Simulation summary

[r²SCAN] monoclinic ZrO₂ (P2₁/c), (Y(Zr)–Ge(Zr)) defect complex, ground-state configuration in each charge state (remark: the pair may not be bound; not checked against measurements): relaxation volume (charge -3, Fermi level at the valence band top) = 19.1 Å³, relaxation volume (charge -3, Fermi level at the conduction band bottom) = 18.7 Å³, slope of the formation energy with tensile biaxial strain in the (001) plane (charge -3, Fermi level at the valence band top) = -316 meV/%, slope of the formation energy with tensile strain under uniaxial stress along [100] (charge -3, Fermi level at the valence band top) = -209 meV/%
[RPBE//rev-vdW-DF2] the reaction Rh(acac)3* → Rh(CH3C(O)CHC(CH2)O)(acac)2* + H* on Rh(211) precovered with 5.6 Al per nm², 1.78 nm² cell, acac: acetylacetonate (remark: the reactant is unbound in this method, so this means little): activation barrier from the adsorbed reactant = 0.51 eV
[DD-r2SCAN] 4H-SiC, vanadium incorporated on the Si sublattice adjacent to a Si antisite on the C site, ground-state configuration in each charge state (remark: not checked against measurements): relaxation volume (charge +1, Fermi level at the valence band top) = 15.0 Å³, relaxation volume (charge +1, Fermi level at the conduction band bottom) = 15.5 Å³, slope of the formation energy with tensile biaxial strain in the (001) plane (charge +1, Fermi level at the valence band top) = -573 meV/%, slope of the formation energy with tensile strain under uniaxial stress along [100] (charge +1, Fermi level at the valence band top) = -229 meV/%
[rev-vdW-DF2] the reaction Ir(cod)(Cp)* + O* → Ir(cyclo[CH2CH2CHCHCH2CHCHCH])(Cp)* + OH* on Ir(100), cod: 1,5-cyclooctadiene: C-H distance in the transition state (breaking bond) = 1.36 Å, H-O distance in the transition state (forming bond) = 1.27 Å, magnitude of the transition state's imaginary frequency (rigid slab) = 1468 cm-1, net Bader charge on the adsorbate in the transition state = -0.37 e, zero-point correction to the forward barrier = -0.18 eV